AuTeI (P2$_1$/c, no. 14); HSE06; calculated band gap 0.98 eV [experiment: optical gap = 0.9 eV (approximate value, spectral reflectance)]
SrHfSiO$_5$ (C2/c, no. 15); DD-r²SCANH with spin-orbit coupling; E$_g$^dir − E$_g$ (DD-r2SCANH) 0.05 eV
Ni$_4$CrCl$_{10}$ (C2/m, no. 12); r²SCAN+U+rVV10; E$_f$ -1.08 eV per atom
RbPd$_3$S$_2$ (C2/m, no. 12); r²SCAN+rVV10; V/N 19.8 Å³/atom
BaAgBi (P6$_3$/mmc, no. 194); r²SCAN; magnetic moment 0.00 μB per atom
FeRuIr (P2/m, no. 10); r²SCAN; V/N 13.4 Å³/atom
Ti$_3$VNi$_4$Sn$_4$ (P$\bar{4}$3m, no. 215), double counting: fixed, kelvin: 600; PBEsol+DMFT at 600 K with a fixed double counting, paramagnetic; paramagnetic DMFT band gap 0.0 eV; DMFT mass renormalization 1.4; DMFT Sommerfeld coefficient per mole of formula units 24.3 mJ/(mol K²); largest long-lived local moment along one axis in paramagnetic DMFT 0.9 Bohr magnetons; largest single-axis instantaneous local moment from dynamical mean-field theory 2.15 Bohr magnetons
Ba$_4$NBr$_4$F (I222, no. 23); r²SCAN+rVV10; E$_f$ -2.40 eV per atom
CuMn$_2$O$_5$(OH) (Pmn2$_1$, no. 31); r²SCAN+rVV10; magnetic moment 0.00 μB per atom
GaOCl (Pca21), orbitals: Cl Ga O; r²SCAN+D4; O p contribution to the monolayer valence band maximum 4 %; Cl s-orbital character of the CBM in the freestanding monolayer 1 %; monolayer CBM Cl(p) fraction 18 %; Ga s-orbital character of the CBM in the freestanding monolayer 56 %; monolayer CBM Ga(p) fraction 3 %; O s-orbital character of the CBM in the freestanding monolayer 18 %
ScNpF$_8$ (P422, no. 89); r²SCAN (remark: the magnetic order is undecided); magnetic moment 0.20 μB per atom
BaPt5Sb3 (Cmcm); r²SCAN; magnetic moment 0.00 μB per atom
GdAuAl (P-62m); r²SCAN; calculated band gap 0.00 eV
KNiVO4 (Pna21); r²SCAN; E$_f$ -2.10 eV per atom
V3Cr2Al2C3 (R-3m); r²SCAN; largest atom-resolved magnetic moment 1.70 Bohr magnetons; magnetization 0.00 T; abs((N_↑ − N_↓)/(N_↑ + N_↓)) at E$_F$ 0.0 %; ferromagnetic stabilization energy relative to the lowest competing magnetic order -1 meV per magnetic atom
CsBaBr$_3$ (C2/m, no. 12); HSEsol; magnetic moment 0.00 μB per atom
Nd$_2$CoNiGa$_2$ (Pmc2$_1$, no. 26); GGA-PBE; density 7.87 g/cm^3; energy relative to competing phases -1 meV/atom; electronic density of states at the Fermi level N(E$_F$) 0.74 per eV per atom
Cs2HgPdI6 (I4/mmm); r²SCAN+rVV10; magnetic moment 0.00 μB per atom
CoCr$_5$S$_8$ (I$\bar{4}$m2, no. 119); HSE06; E$_g$ (HSE06) 1.43 eV
NaMnO$_2$ (sodium manganese(III) oxide) (P2$_1$/c, no. 14); r²SCAN+U+rVV10; density 4.34 g/cm^3 [experiment: NaMnO2 (β, Pmmn): density = 4.2 g/cm³]
Cs3RbO2 (R-3m); r²SCAN+rVV10; E$_f$ -1.16 eV per atom
ZrOs$_2$Si$_2$ (P4/nmm, no. 129); r²SCAN; density 11.02 g/cm^3; energy relative to competing phases 166 meV/atom; cohesive energy of the solid 6.78 eV per atom; electronic density of states at the Fermi level N(E$_F$) 0.67 per eV per atom
LuAgSe$_2$ (P$\bar{3}$m1, no. 164); HSE06; calculated band gap 1.97 eV
CsNa2AuS2 (Pnnm); HSE06; calculated E$_g$ (direct) 3.23 eV; density 4.15 g/cm^3; energy relative to competing phases -5 meV/atom
YPdAs (Pnma, no. 62); r²SCAN; E$_f$ -1.31 eV per atom
Cs$_2$Eu$_2$OTe$_2$ (I4/mmm, no. 139); r²SCAN+rVV10; density 5.78 g/cm^3; energy relative to competing phases 54 meV/atom; cohesive energy of the solid 3.97 eV per atom; electronic density of states at the Fermi level N(E$_F$) 0.05 per eV per atom
Li2MoN2 (P-3m1); HSE06; magnetic moment 0.07 μB per atom
Na$_2$AuAs (Cmcm, no. 63); r²SCAN; density 5.89 g/cm^3; energy relative to competing phases -91 meV/atom; cohesive energy of the solid 2.70 eV per atom
RbTiH$_4$ (P4/mmm, no. 123); r²SCAN; magnetic moment 0.00 μB per atom
NaHg$_2$O$_2$I (Cccm, no. 66); r²SCAN+rVV10; bulk modulus B$_0$ 44 GPa
Ti$_2$Nb$_3$S$_2$ (I4/mmm, no. 139); r²SCAN; E$_f$ -0.88 eV per atom
BaZnCrO$_4$ (P6$_3$, no. 173); GGA-PBE; magnetic moment 0.29 μB per atom